With r²SCAN+rVV10, we obtain for LaMnSe3 (P2_1/c) a shortest Mn–Se distance of 2.46 angstrom and a shortest La–Se distance of 3.04 angstrom. With r²SCAN, we obtain for AlC2Hf4Sn (P-6m2) (remark: metallic, and in good metals electrons carry most of the heat) an electronic contribution to the thermal conductivity at 300 K (Wiedemann–Franz law) of 42 W/m-K, a Pugh ratio (K/G) of 1.37, a longitudinal elastic wave velocity (vl) of 5.17 km/s, a shear sound velocity of 3.14 km/s, a mean acoustic wave velocity of 3.47 km/s, a ΘD of 403 K and a κph,min of 0.97 W/m-K. With r²SCAN+rVV10, we obtain for ordered Bi2Se0.5S2.5 (C2/m) a 44 component of the elastic stiffness tensor in Voigt notation of 33.8 GPa, a 55 component of the elastic stiffness tensor in Voigt notation of 12.8 GPa, a 66 component of the elastic stiffness tensor in Voigt notation of 18.5 GPa, a 15 component of the elastic stiffness tensor in Voigt notation of -5.3 GPa, a 25 component of the elastic stiffness tensor in Voigt notation of -9.9 GPa and a 35 component of the elastic stiffness tensor in Voigt notation of -13.6 GPa. With r²SCAN, we obtain for HoInPt4 (F-43m) a formation energy of -0.88 eV per atom.